Relaxed structures from a DFT study of the reaction O-H* + SnMe4 → O-SnMe3* + CH4 (first ligand exchange) on hydroxylated rutile SnO2(110), with 4.7 terminal OH and 4.7 bridging OH per nm²

They can include metastable forms and reference structures, such as a clean host or a free molecule. Learned potentials proposed many of the starting structures, and made any amorphous part.

A slab (C4H36O108Sn49), relaxed in r2SCAN+rVV10 with the first 90 atoms held:
197
Lattice="11.7086 0 0 4.0184 10.9974 0 0 0 32.5" pbc="T T F"
H 0.828 0.143 6.004
H 3.453 1.976 6.006
H 6.062 3.806 6
H 8.692 5.643 6.003
H 11.317 7.475 6.007
H 13.927 9.304 6.001
O 2.922 1.295 6.444
O 5.537 3.125 6.444
O 8.164 4.962 6.444
O 10.786 6.794 6.445
O 13.402 8.622 6.445
O 4.319 10.459 6.444
H 6.565 1.755 6.693
H 9.187 3.588 6.692
H 11.807 5.422 6.694
H 2.718 7.256 6.695
H 5.341 9.089 6.694
H 7.963 10.921 6.693
O 7.095 1.01 7.107
O 9.716 2.843 7.107
O 12.337 4.676 7.109
O 3.249 6.51 7.108
O 5.871 8.343 7.108
O 8.492 10.176 7.108
O 9.669 0.12 8.24
O 12.29 1.953 8.241
O 3.202 3.786 8.242
O 5.824 5.619 8.24
O 8.445 7.452 8.241
O 11.066 9.284 8.242
Sn 2.659 1.777 8.392
Sn 5.279 3.61 8.392
Sn 7.901 5.443 8.391
Sn 10.522 7.275 8.392
Sn 13.143 9.109 8.392
Sn 4.056 10.942 8.392
Sn 8.5 1.793 8.464
Sn 11.122 3.626 8.466
Sn 2.034 5.459 8.466
Sn 4.655 7.292 8.465
Sn 7.277 9.125 8.466
Sn 9.898 10.958 8.466
O 4.719 1.633 8.638
O 7.339 3.466 8.635
O 9.961 5.299 8.638
O 12.582 7.132 8.639
O 3.494 8.965 8.635
O 6.116 10.798 8.637
O 7.262 0.776 9.745
O 9.883 2.609 9.745
O 12.504 4.442 9.746
O 3.417 6.274 9.745
O 6.038 8.107 9.745
O 8.659 9.94 9.746
O 11.658 0.071 10.449
O 2.571 1.904 10.45
O 5.192 3.738 10.449
O 7.813 5.571 10.449
O 10.434 7.403 10.45
O 13.055 9.236 10.45
Sn 1.314 0.911 11.747
O 5.114 1.058 11.712
Sn 3.936 2.744 11.747
O 7.735 2.891 11.712
Sn 6.556 4.577 11.747
O 10.356 4.724 11.713
Sn 9.178 6.41 11.747
O 12.977 6.557 11.713
Sn 11.799 8.243 11.747
O 3.89 8.39 11.713
Sn 14.42 10.076 11.748
O 6.511 10.223 11.714
Sn 7.173 0.905 11.802
Sn 9.794 2.737 11.802
Sn 12.415 4.57 11.802
Sn 3.328 6.403 11.802
Sn 5.949 8.236 11.802
Sn 8.57 10.069 11.803
O 9.226 0.759 11.857
O 11.847 2.592 11.857
O 2.76 4.425 11.858
O 5.381 6.258 11.858
O 8.002 8.091 11.858
O 10.623 9.924 11.857
O 2.657 1.782 13.054
O 5.278 3.615 13.054
O 7.899 5.448 13.054
O 10.52 7.281 13.055
O 13.141 9.114 13.055
O 4.054 10.947 13.054
O 7.123 0.977 13.847
O 9.745 2.809 13.849
O 12.365 4.642 13.849
O 3.277 6.474 13.848
O 5.898 8.308 13.848
O 8.519 10.141 13.847
O 9.642 0.166 15.044
O 12.263 1.997 15.043
O 3.174 3.83 15.044
O 5.797 5.664 15.044
O 8.418 7.497 15.041
O 11.037 9.328 15.043
Sn 11.695 0.02 15.1
Sn 2.607 1.852 15.1
Sn 5.228 3.686 15.099
Sn 7.85 5.519 15.101
Sn 10.47 7.35 15.101
Sn 13.091 9.185 15.1
Sn 5.844 0.013 15.152
O 4.666 1.699 15.189
Sn 8.467 1.848 15.156
O 7.288 3.532 15.187
Sn 11.088 3.678 15.156
O 9.909 5.364 15.191
Sn 13.707 5.511 15.158
O 12.529 7.198 15.189
Sn 4.62 7.345 15.154
O 3.442 9.031 15.189
Sn 7.242 9.177 15.154
O 6.064 10.863 15.191
O 7.212 0.846 16.447
O 9.834 2.686 16.457
O 12.45 4.515 16.457
O 3.366 6.349 16.45
O 5.987 8.184 16.452
O 8.606 10.015 16.452
O 11.608 0.149 17.157
O 2.517 1.978 17.157
O 5.14 3.813 17.153
O 7.767 5.647 17.157
O 10.378 7.474 17.159
O 13.003 9.313 17.153
O 7.677 2.95 18.241
O 12.926 6.621 18.249
O 5.064 1.121 18.259
O 10.31 4.786 18.293
O 3.838 8.455 18.257
O 6.462 10.284 18.278
Sn 1.282 0.962 18.437
Sn 3.905 2.794 18.432
Sn 6.524 4.627 18.431
Sn 9.144 6.458 18.446
Sn 11.766 8.29 18.432
Sn 14.387 10.126 18.434
Sn 7.123 0.975 18.501
Sn 9.74 2.81 18.516
Sn 12.369 4.644 18.517
Sn 3.276 6.477 18.507
Sn 5.898 8.306 18.509
Sn 8.522 10.14 18.51
O 9.2 0.799 18.657
O 11.82 2.636 18.684
O 2.738 4.465 18.652
O 5.353 6.299 18.654
O 7.975 8.134 18.67
O 10.598 9.965 18.655
O 2.694 1.741 19.795
O 5.309 3.576 19.792
O 7.924 5.405 19.794
O 10.551 7.246 19.798
O 13.166 9.079 19.788
O 4.09 10.908 19.794
H 3.23 0.994 20.204
H 5.84 2.832 20.204
H 8.448 4.646 20.203
H 11.08 6.509 20.224
H 13.697 8.341 20.213
H 4.613 10.154 20.204
O 6.877 1.461 20.453
O 9.387 3.256 20.457
O 12.178 5.181 20.457
O 3.015 6.957 20.455
O 5.608 8.764 20.458
O 8.292 10.653 20.455
H 8.785 2.589 20.824
H 6.348 0.781 20.896
H 2.446 6.291 20.87
H 5.055 8.081 20.868
H 7.805 9.98 20.949
H 11.858 4.456 21.015
H 0.958 2.436 21.54
H 13.911 10.877 21.982
H 11.07 2.85 22.212
H 14.965 9.476 22.231
C 12.087 2.541 22.458
H 6.23 9.837 22.652
C 14.523 10.35 22.714
H 2.99 0.425 22.853
H 12.56 3.29 23.095
C 6.3 10.717 23.291
Sn 0.341 0.646 23.488
H 13.884 10.006 23.527
H 6.675 10.415 24.27
C 11.65 1.015 25.573
H 10.695 1.527 25.691
H 0.725 1.635 26.007
H 11.609 0.073 26.12

A slab (C4H36O108Sn49), relaxed in r2SCAN+rVV10 with the first 90 atoms held:
197
Lattice="11.7086 0 0 4.0184 10.9974 0 0 0 32.5" pbc="T T F"
H 0.828 0.143 6.004
H 3.453 1.976 6.006
H 6.062 3.806 6
H 8.692 5.643 6.003
H 11.317 7.475 6.007
H 13.927 9.304 6.001
O 2.922 1.295 6.444
O 5.537 3.125 6.444
O 8.164 4.962 6.444
O 10.786 6.794 6.445
O 13.402 8.622 6.445
O 4.319 10.459 6.444
H 6.565 1.755 6.693
H 9.187 3.588 6.692
H 11.807 5.422 6.694
H 2.718 7.256 6.695
H 5.341 9.089 6.694
H 7.963 10.921 6.693
O 7.095 1.01 7.107
O 9.716 2.843 7.107
O 12.337 4.676 7.109
O 3.249 6.51 7.108
O 5.871 8.343 7.108
O 8.492 10.176 7.108
O 9.669 0.12 8.24
O 12.29 1.953 8.241
O 3.202 3.786 8.242
O 5.824 5.619 8.24
O 8.445 7.452 8.241
O 11.066 9.284 8.242
Sn 2.659 1.777 8.392
Sn 5.279 3.61 8.392
Sn 7.901 5.443 8.391
Sn 10.522 7.275 8.392
Sn 13.143 9.109 8.392
Sn 4.056 10.942 8.392
Sn 8.5 1.793 8.464
Sn 11.122 3.626 8.466
Sn 2.034 5.459 8.466
Sn 4.655 7.292 8.465
Sn 7.277 9.125 8.466
Sn 9.898 10.958 8.466
O 4.719 1.633 8.638
O 7.339 3.466 8.635
O 9.961 5.299 8.638
O 12.582 7.132 8.639
O 3.494 8.965 8.635
O 6.116 10.798 8.637
O 7.262 0.776 9.745
O 9.883 2.609 9.745
O 12.504 4.442 9.746
O 3.417 6.274 9.745
O 6.038 8.107 9.745
O 8.659 9.94 9.746
O 11.658 0.071 10.449
O 2.571 1.904 10.45
O 5.192 3.738 10.449
O 7.813 5.571 10.449
O 10.434 7.403 10.45
O 13.055 9.236 10.45
Sn 1.314 0.911 11.747
O 5.114 1.058 11.712
Sn 3.936 2.744 11.747
O 7.735 2.891 11.712
Sn 6.556 4.577 11.747
O 10.356 4.724 11.713
Sn 9.178 6.41 11.747
O 12.977 6.557 11.713
Sn 11.799 8.243 11.747
O 3.89 8.39 11.713
Sn 14.42 10.076 11.748
O 6.511 10.223 11.714
Sn 7.173 0.905 11.802
Sn 9.794 2.737 11.802
Sn 12.415 4.57 11.802
Sn 3.328 6.403 11.802
Sn 5.949 8.236 11.802
Sn 8.57 10.069 11.803
O 9.226 0.759 11.857
O 11.847 2.592 11.857
O 2.76 4.425 11.858
O 5.381 6.258 11.858
O 8.002 8.091 11.858
O 10.623 9.924 11.857
O 2.657 1.782 13.054
O 5.278 3.615 13.054
O 7.899 5.448 13.054
O 10.52 7.281 13.055
O 13.141 9.114 13.055
O 4.054 10.947 13.054
O 7.122 0.976 13.848
O 9.743 2.81 13.848
O 12.365 4.642 13.848
O 3.277 6.475 13.848
O 5.899 8.309 13.848
O 8.52 10.141 13.848
O 9.641 0.165 15.045
O 12.262 1.998 15.044
O 3.175 3.831 15.044
O 5.796 5.665 15.043
O 8.417 7.497 15.045
O 11.039 9.33 15.045
Sn 11.694 0.02 15.1
Sn 2.606 1.853 15.1
Sn 5.228 3.686 15.099
Sn 7.849 5.519 15.101
Sn 10.47 7.352 15.101
Sn 13.091 9.184 15.1
Sn 5.844 0.014 15.156
O 4.666 1.7 15.19
Sn 8.465 1.846 15.154
O 7.288 3.532 15.191
Sn 11.086 3.679 15.155
O 9.908 5.365 15.192
Sn 13.708 5.512 15.153
O 12.529 7.198 15.191
Sn 4.621 7.346 15.154
O 3.442 9.031 15.192
Sn 7.241 9.178 15.155
O 6.063 10.864 15.191
O 7.212 0.851 16.453
O 9.832 2.681 16.452
O 12.453 4.516 16.451
O 3.365 6.351 16.451
O 5.985 8.183 16.453
O 8.607 10.014 16.453
O 11.604 0.147 17.157
O 2.517 1.98 17.153
O 5.142 3.816 17.154
O 7.759 5.646 17.157
O 10.381 7.481 17.156
O 13.003 9.311 17.157
O 5.061 1.12 18.256
O 7.687 2.955 18.267
O 10.305 4.787 18.255
O 12.924 6.62 18.263
O 3.84 8.452 18.272
O 6.458 10.286 18.267
Sn 1.281 0.961 18.435
Sn 3.904 2.795 18.431
Sn 6.523 4.627 18.44
Sn 9.144 6.459 18.435
Sn 11.764 8.292 18.438
Sn 14.385 10.124 18.435
Sn 7.12 0.979 18.511
Sn 9.745 2.811 18.509
Sn 12.365 4.642 18.507
Sn 3.277 6.473 18.506
Sn 5.9 8.308 18.512
Sn 8.519 10.143 18.511
O 9.199 0.802 18.673
O 11.821 2.632 18.661
O 2.732 4.467 18.657
O 5.355 6.301 18.666
O 7.976 8.134 18.662
O 10.598 9.967 18.663
O 2.686 1.755 19.785
O 5.307 3.575 19.791
O 7.931 5.41 19.795
O 10.551 7.239 19.795
O 13.171 9.074 19.797
O 4.08 10.904 19.795
H 3.207 1.018 20.22
H 5.838 2.823 20.201
H 8.464 4.665 20.208
H 11.082 6.491 20.204
H 13.7 8.322 20.203
H 4.616 10.158 20.205
O 6.838 1.472 20.451
O 9.508 3.315 20.455
O 12.095 5.113 20.457
O 3.01 6.951 20.453
O 5.652 8.806 20.461
O 8.264 10.623 20.459
H 6.319 0.788 20.898
H 9.029 2.621 20.932
H 11.542 4.438 20.877
H 2.491 6.267 20.9
H 5.146 8.126 20.928
H 7.736 9.94 20.896
H 9.504 0.559 21.543
H 0.96 1.7 22.008
H 1.829 0.16 22.13
H 3.39 8.51 22.328
C 9.422 0.653 22.626
C 1.256 0.902 22.689
H 9.245 1.696 22.893
H 8.566 0.063 22.956
C 3.685 8.816 23.332
H 1.896 1.321 23.466
H 4.708 8.483 23.514
Sn 15.252 10.954 23.561
H 14.735 8.319 24.044
C 11.156 0.423 25.663
H 11.171 1.503 25.813
H 10.245 0.023 26.108
H 4.323 10.987 26.177

A slab (C4H36O108Sn49), relaxed in r2SCAN+rVV10 with the first 90 atoms held:
197
Lattice="11.7086 0 0 4.0184 10.9974 0 0 0 32.5" pbc="T T F"
H 0.828 0.143 6.004
H 3.453 1.976 6.006
H 6.062 3.806 6
H 8.692 5.643 6.003
H 11.317 7.475 6.007
H 13.927 9.304 6.001
O 2.922 1.295 6.444
O 5.537 3.125 6.444
O 8.164 4.962 6.444
O 10.786 6.794 6.445
O 13.402 8.622 6.445
O 4.319 10.459 6.444
H 6.565 1.755 6.693
H 9.187 3.588 6.692
H 11.807 5.422 6.694
H 2.718 7.256 6.695
H 5.341 9.089 6.694
H 7.963 10.921 6.693
O 7.095 1.01 7.107
O 9.716 2.843 7.107
O 12.337 4.676 7.109
O 3.249 6.51 7.108
O 5.871 8.343 7.108
O 8.492 10.176 7.108
O 9.669 0.12 8.24
O 12.29 1.953 8.241
O 3.202 3.786 8.242
O 5.824 5.619 8.24
O 8.445 7.452 8.241
O 11.066 9.284 8.242
Sn 2.659 1.777 8.392
Sn 5.279 3.61 8.392
Sn 7.901 5.443 8.391
Sn 10.522 7.275 8.392
Sn 13.143 9.109 8.392
Sn 4.056 10.942 8.392
Sn 8.5 1.793 8.464
Sn 11.122 3.626 8.466
Sn 2.034 5.459 8.466
Sn 4.655 7.292 8.465
Sn 7.277 9.125 8.466
Sn 9.898 10.958 8.466
O 4.719 1.633 8.638
O 7.339 3.466 8.635
O 9.961 5.299 8.638
O 12.582 7.132 8.639
O 3.494 8.965 8.635
O 6.116 10.798 8.637
O 7.262 0.776 9.745
O 9.883 2.609 9.745
O 12.504 4.442 9.746
O 3.417 6.274 9.745
O 6.038 8.107 9.745
O 8.659 9.94 9.746
O 11.658 0.071 10.449
O 2.571 1.904 10.45
O 5.192 3.738 10.449
O 7.813 5.571 10.449
O 10.434 7.403 10.45
O 13.055 9.236 10.45
Sn 1.314 0.911 11.747
O 5.114 1.058 11.712
Sn 3.936 2.744 11.747
O 7.735 2.891 11.712
Sn 6.556 4.577 11.747
O 10.356 4.724 11.713
Sn 9.178 6.41 11.747
O 12.977 6.557 11.713
Sn 11.799 8.243 11.747
O 3.89 8.39 11.713
Sn 14.42 10.076 11.748
O 6.511 10.223 11.714
Sn 7.173 0.905 11.802
Sn 9.794 2.737 11.802
Sn 12.415 4.57 11.802
Sn 3.328 6.403 11.802
Sn 5.949 8.236 11.802
Sn 8.57 10.069 11.803
O 9.226 0.759 11.857
O 11.847 2.592 11.857
O 2.76 4.425 11.858
O 5.381 6.258 11.858
O 8.002 8.091 11.858
O 10.623 9.924 11.857
O 2.657 1.782 13.054
O 5.278 3.615 13.054
O 7.899 5.448 13.054
O 10.52 7.281 13.055
O 13.141 9.114 13.055
O 4.054 10.947 13.054
O 7.123 0.976 13.848
O 9.743 2.809 13.848
O 12.364 4.642 13.847
O 3.277 6.475 13.847
O 5.899 8.308 13.847
O 8.521 10.141 13.848
O 9.642 0.165 15.045
O 12.262 1.998 15.044
O 3.175 3.83 15.044
O 5.796 5.664 15.044
O 8.417 7.497 15.044
O 11.039 9.33 15.045
Sn 11.695 0.02 15.101
Sn 2.607 1.853 15.101
Sn 5.228 3.686 15.1
Sn 7.849 5.519 15.101
Sn 10.47 7.352 15.1
Sn 13.092 9.185 15.1
Sn 5.845 0.014 15.157
O 4.666 1.699 15.19
Sn 8.465 1.846 15.155
O 7.287 3.532 15.19
Sn 11.086 3.679 15.155
O 9.908 5.365 15.192
Sn 13.707 5.511 15.152
O 12.529 7.198 15.19
Sn 4.621 7.345 15.153
O 3.442 9.031 15.19
Sn 7.242 9.178 15.153
O 6.063 10.863 15.191
O 3.365 6.348 16.448
O 7.211 0.852 16.453
O 9.831 2.684 16.453
O 12.452 4.516 16.451
O 5.986 8.185 16.452
O 8.606 10.014 16.453
O 11.609 0.145 17.158
O 2.518 1.977 17.157
O 5.141 3.814 17.156
O 7.76 5.647 17.157
O 10.381 7.479 17.156
O 13.005 9.311 17.156
O 5.062 1.121 18.254
O 7.684 2.955 18.266
O 10.307 4.786 18.267
O 12.924 6.619 18.26
O 3.835 8.45 18.259
O 6.463 10.285 18.278
Sn 1.281 0.96 18.44
Sn 3.903 2.793 18.434
Sn 6.523 4.627 18.44
Sn 9.145 6.46 18.435
Sn 11.766 8.293 18.435
Sn 14.386 10.126 18.438
Sn 7.121 0.978 18.511
Sn 9.743 2.81 18.511
Sn 12.366 4.642 18.508
Sn 3.276 6.474 18.502
Sn 5.898 8.308 18.508
Sn 8.522 10.141 18.51
O 9.199 0.802 18.663
O 11.821 2.634 18.665
O 2.733 4.466 18.657
O 5.353 6.3 18.659
O 7.975 8.134 18.674
O 10.599 9.965 18.656
O 2.687 1.746 19.796
O 5.305 3.577 19.794
O 7.935 5.408 19.792
O 10.551 7.243 19.795
O 13.169 9.077 19.795
O 4.086 10.904 19.796
H 3.221 1.005 20.212
H 5.836 2.832 20.21
H 8.463 4.661 20.208
H 11.082 6.498 20.207
H 13.698 8.334 20.212
H 4.614 10.149 20.2
O 6.852 1.458 20.457
O 9.483 3.295 20.46
O 12.113 5.13 20.458
O 3.006 6.944 20.452
O 5.594 8.769 20.455
O 8.301 10.657 20.454
H 5.017 8.094 20.845
H 6.302 0.785 20.885
H 8.957 2.616 20.905
H 11.588 4.45 20.904
H 2.46 6.266 20.877
H 7.853 9.971 20.967
H 6.654 6.42 21.841
H 4.971 5.93 22.087
H 3.874 9.725 22.505
C 5.889 6.231 22.594
H 14.702 8.235 22.883
H 6.856 10.229 22.921
H 8.019 8.883 22.99
H 6.219 5.41 23.23
C 3.707 8.964 23.268
C 7.199 9.379 23.512
Sn 5.565 7.996 23.796
H 14.985 9.445 24.146
H 7.574 9.751 24.465
C 5.467 7.42 25.87
H 4.678 6.683 26.022
H 6.414 6.984 26.187
H 5.257 8.288 26.494

A slab (C4H36O108Sn49), relaxed in r2SCAN+rVV10 with the first 90 atoms held:
197
Lattice="11.7086 0 0 4.0184 10.9974 0 0 0 32.5" pbc="T T F"
H 0.828 0.143 6.003
H 3.453 1.976 6.006
H 6.062 3.806 6
H 8.692 5.643 6.003
H 11.317 7.475 6.007
H 13.927 9.304 6.001
O 2.922 1.295 6.444
O 5.537 3.125 6.444
O 8.164 4.962 6.444
O 10.786 6.794 6.445
O 13.402 8.622 6.445
O 4.319 10.459 6.444
H 6.565 1.755 6.693
H 9.187 3.588 6.692
H 11.807 5.422 6.694
H 2.718 7.256 6.695
H 5.341 9.089 6.694
H 7.963 10.921 6.693
O 7.095 1.01 7.107
O 9.716 2.843 7.107
O 12.337 4.676 7.109
O 3.249 6.51 7.108
O 5.871 8.343 7.108
O 8.492 10.176 7.108
O 9.669 0.12 8.24
O 12.29 1.953 8.241
O 3.202 3.786 8.242
O 5.824 5.618 8.24
O 8.445 7.452 8.241
O 11.066 9.284 8.242
Sn 2.659 1.777 8.392
Sn 5.279 3.61 8.392
Sn 7.901 5.443 8.391
Sn 10.522 7.275 8.392
Sn 13.143 9.109 8.392
Sn 4.056 10.942 8.392
Sn 8.5 1.793 8.464
Sn 11.122 3.626 8.466
Sn 2.034 5.459 8.466
Sn 4.655 7.292 8.465
Sn 7.277 9.125 8.466
Sn 9.898 10.958 8.466
O 4.719 1.633 8.638
O 7.339 3.466 8.635
O 9.961 5.299 8.638
O 12.582 7.132 8.638
O 3.494 8.965 8.635
O 6.116 10.798 8.637
O 7.262 0.776 9.745
O 9.883 2.609 9.745
O 12.504 4.442 9.746
O 3.417 6.274 9.746
O 6.038 8.107 9.745
O 8.659 9.94 9.746
O 11.658 0.071 10.449
O 5.192 3.738 10.449
O 7.813 5.57 10.449
O 2.571 1.904 10.45
O 10.434 7.403 10.45
O 13.056 9.236 10.45
Sn 1.314 0.911 11.747
O 5.114 1.058 11.712
Sn 3.936 2.744 11.747
O 7.735 2.891 11.712
Sn 6.556 4.577 11.747
O 10.356 4.724 11.713
Sn 9.178 6.41 11.747
O 12.977 6.557 11.713
Sn 11.799 8.243 11.747
O 3.89 8.39 11.713
Sn 14.42 10.076 11.748
O 6.511 10.223 11.714
Sn 7.173 0.904 11.802
Sn 9.794 2.737 11.802
Sn 12.415 4.57 11.802
Sn 3.328 6.403 11.802
Sn 5.949 8.236 11.802
Sn 8.57 10.069 11.802
O 9.226 0.759 11.857
O 11.847 2.592 11.857
O 2.76 4.425 11.858
O 5.381 6.258 11.858
O 8.002 8.091 11.858
O 10.623 9.924 11.857
O 2.657 1.782 13.054
O 5.278 3.615 13.054
O 7.899 5.448 13.054
O 10.52 7.28 13.054
O 13.141 9.114 13.054
O 4.054 10.947 13.054
O 7.123 0.977 13.848
O 9.744 2.809 13.849
O 12.365 4.642 13.849
O 3.277 6.475 13.847
O 5.898 8.309 13.847
O 8.519 10.142 13.847
O 9.643 0.167 15.045
O 12.263 1.998 15.044
O 3.174 3.83 15.045
O 5.797 5.665 15.045
O 8.418 7.497 15.042
O 11.037 9.328 15.044
Sn 11.695 0.02 15.1
Sn 2.607 1.853 15.1
Sn 5.228 3.686 15.099
Sn 7.85 5.519 15.1
Sn 10.47 7.351 15.101
Sn 13.091 9.185 15.099
Sn 5.844 0.013 15.154
O 4.666 1.699 15.191
Sn 8.467 1.848 15.156
O 7.288 3.533 15.189
Sn 11.087 3.679 15.155
O 9.909 5.364 15.192
Sn 13.707 5.512 15.157
O 12.529 7.198 15.189
Sn 4.621 7.345 15.153
O 3.443 9.032 15.19
Sn 7.243 9.178 15.153
O 6.064 10.863 15.193
O 7.212 0.847 16.448
O 3.367 6.349 16.449
O 9.834 2.687 16.457
O 12.45 4.514 16.455
O 5.988 8.184 16.451
O 8.605 10.016 16.453
O 11.609 0.15 17.158
O 2.517 1.977 17.158
O 5.139 3.813 17.153
O 7.766 5.647 17.157
O 10.377 7.475 17.158
O 13.002 9.315 17.151
O 7.677 2.951 18.243
O 12.926 6.623 18.24
O 5.062 1.122 18.26
O 10.311 4.787 18.292
O 3.838 8.455 18.254
O 6.462 10.284 18.283
Sn 1.282 0.962 18.439
Sn 3.903 2.794 18.434
Sn 6.523 4.627 18.432
Sn 9.144 6.459 18.446
Sn 11.766 8.292 18.43
Sn 14.386 10.126 18.432
Sn 7.123 0.976 18.503
Sn 9.739 2.812 18.516
Sn 12.369 4.647 18.514
Sn 3.275 6.478 18.505
Sn 5.898 8.305 18.506
Sn 8.523 10.141 18.512
O 9.2 0.8 18.659
O 11.82 2.637 18.687
O 2.737 4.467 18.65
O 5.352 6.299 18.655
O 7.975 8.134 18.671
O 10.599 9.966 18.654
O 2.688 1.746 19.799
O 5.308 3.577 19.793
O 7.925 5.404 19.794
O 10.551 7.249 19.796
O 13.169 9.076 19.786
O 4.088 10.906 19.797
H 3.221 1.005 20.216
H 5.839 2.832 20.204
H 8.451 4.645 20.202
H 11.083 6.512 20.22
H 13.7 8.334 20.204
H 4.61 10.149 20.201
O 6.871 1.46 20.453
O 9.399 3.26 20.457
O 12.183 5.202 20.451
O 3.003 6.955 20.453
O 5.603 8.761 20.454
O 8.301 10.652 20.459
H 8.812 2.589 20.838
H 6.339 0.78 20.892
H 2.417 6.292 20.852
H 5.056 8.079 20.87
H 11.876 4.482 21.021
H 7.833 9.969 20.958
H 12.133 2.454 21.398
H 9.887 0.068 21.825
H 6.042 10.182 22.299
C 12.033 2.672 22.461
H 11.123 3.251 22.624
H 14.574 9.609 22.574
H 1.194 3.234 22.802
C 14.265 10.639 22.761
H 2.887 0.448 23.208
C 6.074 10.741 23.235
Sn 11.904 0.796 23.516
H 13.445 10.628 23.48
H 6.238 10.035 24.05
C 11.615 1.192 25.614
H 10.713 1.786 25.762
H 0.756 1.74 26.02
H 11.509 0.257 26.164

A slab (C3H32O108Sn49), relaxed in r2SCAN+rVV10 with the first 90 atoms held:
192
Lattice="11.7086 0 0 4.0184 10.9974 0 0 0 32.5" pbc="T T F"
H 0.828 0.143 6.004
H 3.453 1.976 6.006
H 6.062 3.806 6
H 8.692 5.643 6.003
H 11.317 7.475 6.007
H 13.927 9.304 6.001
O 2.922 1.295 6.444
O 5.537 3.125 6.444
O 8.164 4.962 6.444
O 10.786 6.794 6.445
O 13.402 8.622 6.445
O 4.319 10.459 6.444
H 6.565 1.755 6.693
H 9.187 3.588 6.692
H 11.807 5.422 6.694
H 2.718 7.256 6.695
H 5.341 9.089 6.694
H 7.963 10.921 6.693
O 7.095 1.01 7.107
O 9.716 2.843 7.107
O 12.337 4.676 7.109
O 3.249 6.51 7.108
O 5.871 8.343 7.108
O 8.492 10.176 7.108
O 9.669 0.12 8.24
O 12.29 1.953 8.241
O 3.202 3.786 8.242
O 5.824 5.619 8.24
O 8.445 7.452 8.241
O 11.066 9.284 8.242
Sn 2.659 1.777 8.392
Sn 5.279 3.61 8.392
Sn 7.901 5.443 8.391
Sn 10.522 7.275 8.392
Sn 13.143 9.109 8.392
Sn 4.056 10.942 8.392
Sn 8.5 1.793 8.464
Sn 11.122 3.626 8.466
Sn 2.034 5.459 8.466
Sn 4.655 7.292 8.465
Sn 7.277 9.125 8.466
Sn 9.898 10.958 8.466
O 4.719 1.633 8.638
O 7.339 3.466 8.635
O 9.961 5.299 8.638
O 12.582 7.132 8.639
O 3.494 8.965 8.635
O 6.116 10.798 8.637
O 7.262 0.776 9.745
O 9.883 2.609 9.745
O 12.504 4.442 9.746
O 3.417 6.274 9.745
O 6.038 8.107 9.745
O 8.659 9.94 9.746
O 11.658 0.071 10.449
O 2.571 1.904 10.45
O 5.192 3.738 10.449
O 7.813 5.571 10.449
O 10.434 7.403 10.45
O 13.055 9.236 10.45
Sn 1.314 0.911 11.747
O 5.114 1.058 11.712
Sn 3.936 2.744 11.747
O 7.735 2.891 11.712
Sn 6.556 4.577 11.747
O 10.356 4.724 11.713
Sn 9.178 6.41 11.747
O 12.977 6.557 11.713
Sn 11.799 8.243 11.747
O 3.89 8.39 11.713
Sn 14.42 10.076 11.748
O 6.511 10.223 11.714
Sn 7.173 0.905 11.802
Sn 9.794 2.737 11.802
Sn 12.415 4.57 11.802
Sn 3.328 6.403 11.802
Sn 5.949 8.236 11.802
Sn 8.57 10.069 11.803
O 9.226 0.759 11.857
O 11.847 2.592 11.857
O 2.76 4.425 11.858
O 5.381 6.258 11.858
O 8.002 8.091 11.858
O 10.623 9.924 11.857
O 2.657 1.782 13.054
O 5.278 3.615 13.054
O 7.899 5.448 13.054
O 10.52 7.281 13.055
O 13.141 9.114 13.055
O 4.054 10.947 13.054
O 7.122 0.978 13.847
O 9.742 2.811 13.847
O 12.365 4.644 13.847
O 3.279 6.477 13.849
O 8.517 10.139 13.849
O 5.899 8.308 13.851
O 9.64 0.166 15.04
O 12.261 1.998 15.04
O 3.175 3.832 15.041
O 5.797 5.663 15.043
O 8.417 7.496 15.046
O 11.041 9.33 15.042
Sn 5.844 0.013 15.15
Sn 11.694 0.02 15.1
Sn 2.606 1.853 15.098
Sn 5.228 3.686 15.099
Sn 7.849 5.519 15.1
Sn 10.47 7.353 15.099
Sn 13.093 9.185 15.101
O 4.666 1.699 15.191
Sn 8.466 1.846 15.154
O 7.287 3.532 15.19
Sn 11.086 3.679 15.151
O 9.908 5.366 15.192
Sn 13.709 5.514 15.153
O 12.529 7.198 15.191
Sn 4.624 7.346 15.16
O 3.442 9.031 15.192
Sn 7.238 9.176 15.165
O 6.062 10.864 15.187
O 12.452 4.516 16.448
O 8.617 10.01 16.448
O 7.211 0.85 16.451
O 9.831 2.686 16.453
O 3.366 6.349 16.454
O 5.985 8.176 16.466
O 11.598 0.151 17.154
O 2.513 1.987 17.151
O 5.14 3.818 17.155
O 7.761 5.644 17.158
O 10.381 7.482 17.156
O 13.006 9.316 17.16
O 6.464 10.292 18.21
O 5.065 1.124 18.259
O 7.683 2.956 18.267
O 10.306 4.789 18.272
O 12.919 6.62 18.251
O 3.836 8.45 18.278
Sn 1.281 0.958 18.431
Sn 3.899 2.794 18.428
Sn 6.521 4.63 18.436
Sn 9.144 6.463 18.433
Sn 11.765 8.297 18.434
Sn 14.39 10.127 18.444
Sn 7.122 0.978 18.507
Sn 9.745 2.81 18.509
Sn 12.366 4.643 18.501
Sn 3.275 6.477 18.509
Sn 5.895 8.317 18.54
Sn 8.515 10.144 18.5
O 9.199 0.803 18.669
O 11.82 2.636 18.664
O 2.733 4.467 18.654
O 5.352 6.301 18.686
O 7.977 8.132 18.669
O 10.593 9.969 18.668
O 2.688 1.744 19.788
O 5.305 3.57 19.789
O 7.936 5.407 19.796
O 10.55 7.245 19.796
O 13.169 9.075 19.799
O 4.103 10.893 19.79
H 3.226 0.992 20.189
H 5.835 2.825 20.204
H 8.469 4.654 20.197
H 11.082 6.5 20.204
H 13.693 8.319 20.205
H 4.668 10.127 20.167
O 5.657 8.878 20.441
O 8.223 10.621 20.446
O 6.864 1.461 20.459
O 9.475 3.29 20.46
O 12.127 5.131 20.456
O 2.939 6.907 20.459
H 2.327 6.243 20.815
H 7.6 9.974 20.815
H 6.347 0.776 20.905
H 8.93 2.613 20.886
H 11.615 4.446 20.908
H 4.984 5.489 21.482
H 6.644 5.671 22.098
H 14.921 9.667 22.235
C 5.599 5.93 22.261
Sn 5.382 8.053 22.261
H 7.982 8.652 22.829
H 14.459 8.112 22.947
C 3.52 8.88 22.926
H 5.28 5.547 23.231
H 6.975 10.065 23.203
C 7.041 8.979 23.275
H 3.635 9.313 23.919
H 7.045 8.702 24.33
